DFT results

Calculations on C at the Σ13 (320)[001] STGB in fcc Cu (one solute atom per 0.69 nm²) with RPBE (remark: only its sign in r2SCAN was checked against measurements) yield a Rice-Wang change in the work of separation per solute atom (negative if embrittling) (solute left where the cleavage finds it) of 0.08 eV.